When LiNbO3 (R3c) is measured, the smallest direct gap is 3.9 eV (single crystal, 298 K, direct transition). Calculations on ilmenite-type LiNbO3 [R-3] with B3LYP+D3(BJ)-ATM yield a calculated minimum direct energy gap of 5.831 eV.
Calculations on the (100) surface of PtNiSi2 [Pmn21] (5.2 Å film) with r²SCAN+rVV10 (remark: doubtful: it includes the strain energy of another functional's geometry) yield a surface energy of 2.0 J/m2.